Simulation summary

the gas-phase oxidative addition PtCl2(CO)2 + SiH4 → PtH(SiH3)Cl2(CO)2; r²SCAN-D4//ωB97X-D3(BJ) (remark: the same calculation in ωB97M-V missed its lab check on transition metals' reaction enthalpies); H(products) − H(reactants) at 298 K: 32.0 kJ mol⁻¹
gas-phase oxidative-addition pathway from Rh(CH2CHCH2)(CO) + SiH2Cl2 to RhH(CH2CHCH2)(SiHCl2)(CO); PW6B95-D3(BJ)//ωB97X-D3(BJ) (remark: the same calculation in ωB97M-V missed its lab check on transition metals' reaction enthalpies; the bond is only partly broken in the product); H(products) − H(reactants) at 298 K: -144.8 kJ mol⁻¹
gas-phase reaction Ta(CH3O)5 → Ta(CH3O)3(HCHO) + CH3OH; r²SCAN+rVV10//PBE0-D3(BJ) (remark: not checked against measurements); 298 K enthalpy of reaction: 192.8 kJ mol⁻¹
gas-phase protolysis WH2Cp2 + HCOOH → WH(HCOO)Cp2 + H2; PW6B95-D3(BJ)//ωB97X-D3(BJ) (remark: the same calculation in ωB97M-V missed its lab check on transition metals' reaction enthalpies); H(products) − H(reactants) at 298 K: -25.7 kJ mol⁻¹
gas-phase reaction Al(EtCp) → AlH + cyclo[C(CHCH3)CHCHCHCH]; optB88-vdW//PBE0-D3(BJ) (remark: not checked against measurements); 298 K enthalpy of reaction: 260.6 kJ mol⁻¹
gas-phase reaction Nb(NtBu)(NEt2)3 → Nb(NtBu)(NHEt)(NEt2)2 + C2H4; PBE0-D3(BJ) (remark: not checked against measurements); molar enthalpy of reaction, Δ_rH_m, at 298 K: 92.9 kJ mol⁻¹; ΔS of reaction at T = 298 K and p = 1 bar: 174 J/(mol K)
gas-phase reaction HfCpCl3 + Si(CH3)(OSiH3)3 → Hf(CH3)CpCl2 + SiCl(OSiH3)3, second reactant: a molecular model of a methyl; surface modeled: a low-k organosilicate; PBE0-D3(BJ)//ωB97X-D3(BJ) (remark: not checked against measurements); H(products) − H(reactants) at 298 K: 103.4 kJ mol⁻¹
the gas-phase reaction LaBr3 + H2O → LaBr2(OH) + HBr; PBE0-D3(BJ) (remark: not checked against measurements); molar enthalpy of reaction, Δ_rH_m, at 298 K: 47.3 kJ mol⁻¹; ΔS of reaction at T = 298 K and p = 1 bar: 15 J/(mol K)
the gas-phase reaction GeH3(hmds) → GeH2 + SiMe3(NHSiMe3), hmds: bis(trimethylsilyl)amido; r²SCAN-D4//PBE0-D3(BJ) (remark: not checked against measurements); molar enthalpy of reaction, Δ_rH_m, at 298 K: 165.5 kJ mol⁻¹
gas-phase reaction Ir(MeCp)(chd) + H2O → Ir(OH)(chd) + MeCpH, chd: 1,3-cyclohexadiene; ωB97M-V//PBE0-D3(BJ) (remark: not checked against measurements); molar enthalpy of reaction, Δ_rH_m, at 298 K: 195.0 kJ mol⁻¹; Gibbs free energy change of the reaction at 298 K and 1 bar: 182 kJ mol⁻¹; Gibbs free energy change of the reaction at 500 K and 1 bar: 172 kJ mol⁻¹; Gibbs free energy change of the reaction at 700 K and 1 bar: 163 kJ mol⁻¹
the gas-phase reaction Rh(EtCp)(C2H4)2 + H2 → RhH(C2H4)2 + EtCpH; CCSD(T)//PBE0-D3(BJ) (remark: not checked against measurements); molar enthalpy of reaction, Δ_rH_m, at 298 K: 187.9 kJ mol⁻¹
gas-phase reaction Zr(NMe2)4 + H2O → Zr(NMe2)3(OH) + HNMe2; r²SCAN-D4//PBE0-D3(BJ) (remark: not checked against measurements); molar enthalpy of reaction, Δ_rH_m, at 298 K: -61.2 kJ mol⁻¹